Simulation summary

When HfZrSn6S16 (Cm) is calculated with r2SCAN+D3(BJ) (remark: doubtful), the m_e* is 0.53 m₀. We ran PBEsol on Sc2C3N6 (C2/m) and found that its m_e* is 0.81 m₀. When ordered K0.8Na0.2At (R-3m) is calculated with r2SCAN+rVV10, the m_e* is 0.26 m₀. When RaI3Br (P1) is calculated with PBEsol, the m_e* is 1.04 m₀. We ran PBEsol+D3(BJ) on CaMgSn2P4O16 (C2/m) and found that its m_e* is 0.60 m₀. When LuSc3H4O4Se4 (Cm) is calculated with r²SCAN, the m_e* is 1.30 m₀. We ran r²SCAN on KCdFBrCl (Pm) and found that its m_e* is 0.47 m₀. We ran PBEsol on Sc2TiO5 (Cmcm) and found that its m_e* is 3.16 m₀. We ran r²SCAN on ordered Sr0.5Ca1.5Si (Pmc21) and found that its m_e* is 0.25 m₀. We ran vdW-DF on Li12As2BiP (Imm2) and found that its m_e* is 0.31 m₀. We ran r²SCAN on LaSnSbO6 (P312) and found that its m_e* is 0.46 m₀. When ordered LiBaP0.5Sb0.5 (P-6m2) is calculated with PBEsol, the m_e* is 0.35 m₀.